Computed values

PBEsol+D3(BJ) predicts that a two-dimensional crystal of BiSbS2I2 (Pmc21, no. 26) (1 layer) has an ionization potential (IP) of 6.01 eV.